DFT results

crystal, space group, case, method, result
TiTa5C6, C2/m, -2.4% biaxial strain in the (001) plane, GGA-PBEsol, calculated E_gap 0.00 eV
In3PSb2, I4/mmm, -, GGA-PBE, volume per atom 26.6 Å³/atom